## monoclinic HfO2 [P21/c], N on O's site next to Sr on Hf's site, charge +3, at a 3-fold site of O, C1 symmetry
DFT (r2SCAN) results
mean N–O distance (defect N to 2 O neighbours): 1.268 angstrom
net spin magnetic moment: 0 μ_B